compound & space group & theory & bulk modulus [GPa] \\
\hline
MgHgPb2P4 & I-4 & PBEsol & 56 \\